Sr2HfZrSb4 (P2/m)
functional: r2SCAN meta-GGA
⟨d_NN⟩ (Sr site, 6-fold coordination): 3.301 Å

Ca3O12Sr (C2)
functional: r2SCAN meta-GGA
⟨d_NN⟩ (Sr site, 6-fold coordination): 2.531 Å

SrPb4Te2Se3 (Cm)
functional: HSE06 hybrid DFT
⟨d_NN⟩ (Sr site, 6-fold coordination): 3.197 Å